Compound & Space group & System & Functional & Number of broken bonds per unit area [per nm²] & Longitudinal elastic constant normal to the plane [GPa] \\
\hline
VC & Fm-3m & cleavage fracture on (100) planes, separated between two adjacent mixed V–C layers, originally 2.07 Å apart & r²SCAN & 23.3 & 663 \\